According to r2SCAN, FeF4 (Cmmm, no. 65) has a calculated minimum direct band gap of 0.97 eV.
According to r2SCANh, RaTiO3 (Pm-3m, no. 221) has a calculated minimum direct band gap of 2.83 eV, a calculated band gap with SOC of 2.60 eV, a density of 8.12 g cm⁻³ and an energy relative to competing phases of 31 meV per atom.